formula; case; method; remark; reactant adsorption energy (negative if bound) [eV]; energy of reaction ΔE_r (reactants and products both separated) [eV]; energy of the adsorbed products relative to the separated reactants, prior to desorption [eV]; desorption energy of the gaseous byproduct [eV]
(101)-oriented alpha-cristobalite SiO2 with a silanol number of 4.9 OH/nm2 (all single silanols); "reaction O-BF2* + H2O → O-BF(OH)* + HF (co-reactant's ligand exchange; following O-H* + BF3 → O-BF2* + HF; the grafted B is bonded to one O of the surface), 1.63 nm² supercell"; HSE06-D3(BJ)//r²SCAN+rVV10 with a CCSD(T) cluster correction; not checked against measurements; -0.86; 0.04; -0.38; 0.42